| Compound | Case | Theory | Remark | Average BEC of O along a [e] | Mean Born charge of oxygen in the b direction [e] | Mean cc component of the Born effective charge tensor of O [e] |
|---|---|---|---|---|---|---|
| (001)-oriented rock-salt MgO/BeO superlattice | 2 and 1 cation planes in turn, stress-free, space group Cm, pseudocubic axes a ≤ b | PBEsol on r2SCAN+rVV10 geometries | not checked against measurements; the rock-salt cell is probably only metastable; functionals give different forms of the rock-salt cell | -1.93 | -1.93 | -1.90 |